DFT (r2SCAN) run on cubic ruthenium monoaluminide (space group Pm-3m), free-standing [110] NW (diameter 0.57 nm), 8 atoms per repeat, as Al4Ru4 (remark: magnetic here, unlike the bulk, perhaps spuriously; functionals differ widely on its moments; its moments gain little, and may vanish with more k-points) finished: largest atomic magnetic moment = 0.45 μB, lowest atomic magnetic moment (negative if opposed to the largest) = -0.02 μB, net sum of the atomic magnetic moments (per 8-atom cell) = 1.08 μB
DFT (r2SCAN) run on monoclinic hafnium(IV) oxide (space group P21/c), C_O-H_i, on the O site with 3 Hf neighbours at a mean 2.08 Å, net spin 0 μB at charge +3 and 1 μB at charge +2, in a metastable form at charge +3 (remark: it has rearranged away from the named sites; one charge is never the lowest (negative U); the carrier changes its orbital on the way; one vibration describes it poorly; from an extrapolated curve; such barriers missed their lab check, and real ones can be far lower) finished: classical capture barrier from the configuration-coordinate curves (electron capture at charge +3) = 0.06 eV
HSE06 on r2SCAN geometries run on hexagonal aluminium nitride (space group P63mc), prismatic-plane stacking fault on (11-20), with a shift of 1/2[1-101], repeated every 30 Å (remark: not checked against measurements) finished: computed band gap without the fault = 5.596 eV
CCSD(T)//ωB97X-D3(BJ) run on gas-phase dissociative electron attachment e⁻ + AcOMe → CH3OC(O)CH2 + H⁻, parent molecule: methyl acetate (remark: not checked against measurements) finished: thermochemical threshold energy at 0 K = 3.47 eV
DFT (PBEsol) run on Σ13 (320)[001] symmetric tilt grain boundary in diamond-cubic C (remark: not checked against measurements) finished: work of separation = 8.35 J/m²
PBEsol on HSE06 geometries run on 4H-carborundum, B_C-H_i, 4H polytype, charge -1, spin 1/2, on the quasi-cubic site of C, about Cs symmetry, nucleus: C with 4 Si at 1.87 to 1.89 Å, 3.4 Å from the atom with the most spin, mean of 2 alike (remark: this charge is never the stable one) finished: isotropic ¹³C hyperfine coupling a = 34.9 MHz, axial ¹³C hyperfine coupling b (A∥ = a + 2b) = 0.33 MHz, net spin on the atom (in its Voronoi cell) = 0.008 electrons
r2SCAN+rVV10 run on organosilicate glass (SiCOH) with CH2 as a quarter of its bridges (modelled as Si32C16O48H32), reaction Si-O + H2O → Si-OH + H-O of one molecule with one Si-O bond, at one 1.63 Å bond picked as typical, with the attacked Si bonded to 2 O and 2 C, and the leaving O to 2 Si at an angle of 145° to the bond (remark: the glass is a bond-switching model; rough, as the saddle's unstable mode wasn't resolved) finished: zero-point correction to the transition-state energy (relative to the free gas and the empty glass) = 0.07 eV
HSE06 ΔSCF on r2SCAN geometries run on α-quartz SiO2 (space group P3221), Ge on Si's site next to interstitial H, charge -1, atom: Ge with 3 O at 1.86 to 1.89 Å, part of the defect (remark: such values missed their lab check) finished: core-level Ge 2p binding-energy shift (relative to Ge on Si's site at charge 0) = -3.42 eV
r2SCAN+rVV10 run on one Ti atom on free-standing monolayer h-BN with a four-atom hole (one N and its three neighbours) whose 6 rim atoms are replaced by O, where it lands, in a periodic sheet of 68 atoms finished: highest filled level relative to the vacuum (on the atom's side) = -2.67 eV, lowest empty level relative to the vacuum (on the atom's side) = -1.42 eV
RPBE//rev-vdW-DF2 run on an adlayer of atomic Cl on Si-terminated HfSi(210) (axes b < c < a), 1.07 nm² cell (remark: not checked against measurements) finished: mean formation energy per adsorbate (0.9 per nm², against Cl2(g)) = -2.36 eV, mean formation energy per adsorbate (3.7 per nm², against Cl2(g)) = -2.27 eV, mean formation energy per adsorbate (5.6 per nm², against Cl2(g)) = -1.98 eV, mean formation energy per adsorbate (7.5 per nm², against Cl2(g)) = -1.76 eV
HSE06 on r2SCAN geometries run on amorphous In-Ga-Zn oxide (In:Ga:Zn = 3:1:2), O atom (bonded to 2 In, 1 Ga and 1 Zn at 1.88 to 2.27 Å), defect-free, quenched sample 2 (remark: such values missed their lab check; a learned potential made the glass; the sign means little, as η is near 1) finished: quadrupole coupling C_Q of ¹⁷O = 2.28 MHz
scalar-relativistic Hartree-Fock run on isolated Zn⁰–Sn⁰ atom pair, lowest electronic state found, head-on collision, by centre-of-mass energy (remark: not checked against measurements) finished: distance of closest approach (at 1 eV) = 2.184 Å, distance of closest approach (at 3 eV) = 1.962 Å, distance of closest approach (at 10 eV) = 1.669 Å, distance of closest approach (at 30 eV) = 1.394 Å, distance of closest approach (at 100 eV) = 1.116 Å, distance of closest approach (at 300 eV) = 0.882 Å
CCSD(T)//ωB97X-D3(BJ) run on the gas-phase ion-pair formation e⁻ + Mo(C4H6)(CO) → Mo(CO)⁻ + 1,3-C4H6⁺ + e⁻, ligand: butadiene (remark: not checked against measurements; some of this molecule's thresholds have a large triples correction; a ground state's spin is unsure) finished: thermochemical threshold energy at 0 K = 11.04 eV
DFT (r2SCAN) run on amorphous InGaZnO4, O atom (bonded to 1 Ga and 2 Zn; 3.21 Å from the defect) at interstitial H (charge -1; as a hydroxyl; nearest metals Zn at 2.3 Å, Zn at 2.5 Å, Zn at 2.6 Å, In at 2.7 Å and Ga at 3.3 Å) (remark: such values missed their lab check; a learned potential made the glass; it may ionize in a larger cell; metals trap two of the electrons, and in HSE06 such forms are almost never as stable as charge +1) finished: quadrupole coupling C_Q of ¹⁷O = 4.63 MHz, field-gradient asymmetry η = 0.73
LAK on r2SCAN geometries run on a-InGaZnO (In:Ga:Zn = 4:2:3), Zn atom (bonded to 4 O at 1.91 to 2.12 Å), defect-free, quenched sample 5 (remark: such values missed their lab check; a learned potential made the glass) finished: quadrupole coupling C_Q of ⁶⁷Zn = 28.6 MHz
r2SCAN+rVV10 run on atomic Cl adsorbed on hydroxylated tetragonal SrTiO3(001), SrO-ended, with 3.3 OH that bridge two Sr and 3.3 lattice OH per nm², coverage 0.83 per nm² (remark: the real surface's reconstruction is left out; the surface is metastable, as it has a lower form; a bond of the surface opens) finished: deformation energy of the surface = 0.84 eV, interaction energy of the deformed adsorbate and surface = -2.70 eV, nonlocal dispersion term of the adsorption energy = -0.13 eV, zero-point energy change on adsorption = 0.02 eV, highest harmonic wavenumber of the adsorbate = 204 cm-1
hybrid DFT (HSE06) run on corundum (aluminum(III) oxide), N_O-N_O, charge +2, spin 1, about C1 symmetry, nucleus: Al with 5 O at 1.85 to 1.97 Å and 1 N at 2.01 Å, 2.79 Å from the atom with the most spin finished: quadrupole coupling eQVzz/h of ²⁷Al = 3.56 MHz, field-gradient asymmetry η = 0.30, net spin on the atom (in its Voronoi cell) = 0.035 electrons, net s spin on the atom (in its PAW sphere) = 0.006 electrons, net p spin on the atom (in its PAW sphere) = 0.013 electrons, net d spin on the atom (in its PAW sphere) = 0.008 electrons
r2SCAN on r2SCAN+rVV10 geometries run on bare Rh(111), Cl atom (in Cl5W; bonded to W, and to 2 Rh of the surface) of reacted WCl6 (split into Cl5W (on Rh) and Cl (on Rh)), coverage 1.01 per nm² (remark: other products may be lower) finished: Bader charge of Cl (ground state) = -0.46 e, Bader charge of Cl (with the core hole, counting its charge) = -0.03 e, adsorbate's gain of Bader electrons with the core hole (which overstates the charge transfer) = 0.73
ωB97M-V//PBE0-D3(BJ) run on gas-phase reaction GaMe2(NEtMe) → GaHMe2 + MeN=CHMe (remark: not checked against measurements) finished: activation enthalpy at 298 K (one step) = 149.8 kJ/mol, Gibbs energy of activation at 298 K and 1 bar (one step) = 155 kJ/mol, Gibbs energy of activation at 500 K and 1 bar (one step) = 156 kJ/mol, Gibbs energy of activation at 700 K and 1 bar (one step) = 157 kJ/mol
optB88-vdW//rev-vdW-DF2 run on formation of CH3CH(CH3)O* and SiCl* from SiClOCH(CH3)2* on (021)-oriented C49-TiSi2 with silicon termination (axis convention a < c < b) (remark: not checked against measurements) finished: reaction energy (each species adsorbed separately) = -0.59 eV
HSE06 on r2SCAN+rVV10 geometries run on wz-Al0.83Sc0.17N with a cation-site Gd concentration of 16.7%, stress-free, one quasi-random Al32Sc8Gd8N48 cell, uniform polarization reversal through the layered hexagonal structure (remark: 4f levels left out) finished: computed band gap (at the transition state) = 2.4 eV
LAK on r2SCAN geometries run on Be-doped InP (F-43m, 3.1×10²⁰ cm⁻³, 1.56% of In sites substituted), periodic array of neutral dopants, at the undoped r2SCAN+rVV10 lattice, no spin-orbit coupling (remark: not checked against measurements) finished: number of free holes per dopant = 1
rev-vdW-DF2//r2SCAN+rVV10 run on AlF3 in amorphous form, reaction Al(PMe3)* + PMe3(g) → Al(PMe3)2* at a top Al atom (originally bonded to 5 F), 1.39 nm² cell (remark: not checked against measurements; a state may be metastable; one site of one small amorphous model) finished: reaction energy of the ligand's uptake = -0.95 eV
r2SCAN ΔSCF run on wurtzite zinc monoxide (space group P63mc), N_O-Li_i, charge 0, atom: Zn with 3 O at 1.94 to 2.04 Å, 1 N at 1.96 Å and 1 Li at 2.40 Å, 2.0 Å from the defect (remark: such values missed their lab check, which had only other elements) finished: core-level Zn 2p binding-energy shift (relative to the perfect crystal) = -0.22 eV, initial-state part of the Zn 2p shift (relative to the perfect crystal) = 0.10 eV, final-state (screening) part of the Zn 2p shift (relative to the perfect crystal) = -0.32 eV